Calculated properties

[r2SCAN+rVV10] monoclinic Ag2HgSnSe2S2 (C2), V_Ag⁰ center: change of the net moment by a vacancy = 0.00 μB
[r2SCAN] monoclinic La4CuAl3O12 (C2/c), V_O⁰ center: change of the net moment by a vacancy = 0.00 μB
[r2SCAN] AlSiC2 (P-3m1), neutral Si vacancy: change of the net moment by a vacancy = 0.00 μB
[r2SCAN] orthorhombic ScTi4N6 (Cmcm), V_N⁰ center: change of the net moment by a vacancy = 0.00 μB
[r2SCAN+rVV10] K2BiS2 (P-1), neutral Bi vacancy: change of the net moment by a vacancy = 1 μB
[PBEsol] TlCa2NbO6 (P21/c), neutral O vacancy: change of the net moment by a vacancy = 0.00 μB
[r2SCAN+rVV10] orthorhombic Ta3SiTe6 (Pnma), V_Te⁰ center: change of the net moment by a vacancy = 0.00 μB
[r2SCAN] tetragonal ordered Ge0.2Si0.8 (I41/a), V_Si⁰ center: change of the net moment by a vacancy = 0.00 μB
[r2SCAN] monoclinic LuMnSi2 (C2/m), V_Mn⁰ center: change of the net moment by a vacancy = 2.46 μB
[r2SCAN] orthorhombic Mg2CoNiIr2 (Ama2), V_Co⁰ center: change of the net moment by a vacancy = 2.19 μB
[r2SCANh] orthorhombic Si3C3H4 (Imm2), V_Si⁰ center: change of the net moment by a vacancy = 0.00 μB
[r2SCAN] MgNb2O4 (Cc), neutral Nb vacancy: change of the net moment by a vacancy = 1 μB
[r2SCAN] hexagonal Mn2AlC (P63/mmc), V_Al⁰ center: change of the net moment by a vacancy = 0.01 μB
[r2SCAN] cubic BaAuSi (P213), V_Ba⁰ center: change of the net moment by a vacancy = 0.00 μB
[HSE06] cubic Mg6TiO8 (Fm-3m), V_O⁰ center: change of the net moment by a vacancy = 0.00 μB
[r2SCAN+rVV10] tetragonal Sr4LaAsSe4 (P42/m), V_Se⁰ center: change of the net moment by a vacancy = 0.97 μB
[r2SCAN] HfTa2N (P4/nmm), neutral N vacancy: change of the net moment by a vacancy = 0.00 μB
[r2SCAN] Lu2ZrO5 (Cmcm), neutral Lu vacancy: change of the net moment by a vacancy = 1 μB
[r2SCAN] cubic LaCu3Ni4O12 (Im-3), V_O⁰ center: change of the net moment by a vacancy = 1.99 μB
[r2SCAN] CsBeSiH5 (P21/c), neutral Si vacancy: change of the net moment by a vacancy = 0.00 μB
[r2SCAN] rhombohedral Ni8Ti7TaO24 (R3), V_O⁰ center: change of the net moment by a vacancy = 0.00 μB
[r2SCAN] tetragonal Ti15Mo5N19 (P4/m), V_N⁰ center: change of the net moment by a vacancy = 1.05 μB
[r2SCAN] tetragonal K3PtO4 (I4/mmm), V_O⁰ center: change of the net moment by a vacancy = 2.66 μB
[HSE06] monoclinic Ag2Al2TeS3 (C2), V_S⁰ center: change of the net moment by a vacancy = 0.00 μB
[r2SCAN] ZnAl4As4Se (R3m), neutral Al vacancy: change of the net moment by a vacancy = 1.98 μB
[r2SCAN+rVV10] Ba3Cd2As2S2 (R-3m), neutral S vacancy: change of the net moment by a vacancy = 0.91 μB
[PBEsol] orthorhombic CaY4AgSiBi (Fmmm), V_Bi⁰ center: change of the net moment by a vacancy = 0.00 μB
[r2SCAN] rhombohedral Pb3BiIr4O14 (R-3m), V_O⁰ center: change of the net moment by a vacancy = 0.00 μB
[r2SCAN+rVV10] tetragonal CaY2Se4 (I-42d), V_Y⁰ center: change of the net moment by a vacancy = 0.00 μB
[r2SCAN] Sr9Ge2S8 (P2), neutral S vacancy: change of the net moment by a vacancy = 0.00 μB
[r2SCAN+U] Li2Mg3HfW2O12 (R3), neutral O vacancy: change of the net moment by a vacancy = 2 μB
[r2SCAN] tetragonal CrFePt2 (P4/mmm), V_Fe⁰ center: change of the net moment by a vacancy = 2.64 μB